Calculated properties

Calculations on the Mg(Al)-Zn(Al) associate in sapphire (aluminum oxide) (charge +1, spin 3/2, about C1 symmetry, nucleus: Zn with 5 O at 1.90 to 2.07 Å, part of the defect, 5.62 Å from the atom with the most spin) with DD-PBE0 on HSE06 geometries yield a quadrupole coupling eQVzz/h of ⁶⁷Zn of -18.8 MHz and a net spin on the atom (in its Voronoi cell) of 0.137 electrons.

With PBEsol on HSE06 geometries, we obtain for the Na(Zn)-S(O) associate in ZnO (zinc(II) oxide) (charge 0, spin 1/2, about C3v symmetry, nucleus: Zn with 4 O at 1.94 to 2.01 Å, 5.04 Å from the atom with the most spin, mean of 3 alike) (remark: this charge is never the stable one; not a gapped ground state in this method) a quadrupole coupling eQVzz/h of ⁶⁷Zn of 4.79 MHz and a net spin on the atom (in its Voronoi cell) of 0.006 electrons.

With DFT-HSE06, we obtain for the Mg(Ga)-Zn(Ga) associate in GaN (gallium(III) nitride) (charge -1, spin 1/2, about C1 symmetry, nucleus: Zn with 4 N at 1.99 to 2.06 Å, part of the defect, 2.06 Å from the atom with the most spin) a quadrupole coupling eQVzz/h of ⁶⁷Zn of 28.6 MHz, a field-gradient asymmetry η of 0.47, a net spin on the atom (in its Voronoi cell) of 0.041 electrons, a net s spin on the atom (in its PAW sphere) of -0.010 electrons, a net p spin on the atom (in its PAW sphere) of 0.016 electrons and a net d spin on the atom (in its PAW sphere) of 0.039 electrons.

Calculations on the Zn(Ga)-V(O) associate in monoclinic InGaZnO4 (IGZO) (P2/m) (Ga and Zn ordered in rows, charge 0, spin 1/2, on the O site with 2 Ga and 2 Zn at a mean 1.99 Å, about Cs symmetry, nucleus: Zn with 4 O at 1.97 to 2.12 Å, part of the defect, 3.35 Å from the atom with the most spin) with PBEsol on HSE06 geometries (remark: this charge is never the stable one) yield a quadrupole coupling eQVzz/h of ⁶⁷Zn of 39.1 MHz and a net spin on the atom (in its Voronoi cell) of 0.094 electrons.

With DD-PBE0 on HSE06 geometries, we obtain for the Zn(Al)-V(Al) associate in AlN (aluminum nitride) (charge 0, spin 1, about Cs symmetry, nucleus: Zn with 4 N at 1.98 to 2.04 Å, part of the defect, 3.16 Å from the atom with the most spin) (remark: the ground state is unsure; may be spin-contaminated) a quadrupole coupling eQVzz/h of ⁶⁷Zn of 11.8 MHz and a net spin on the atom (in its Voronoi cell) of -0.011 electrons.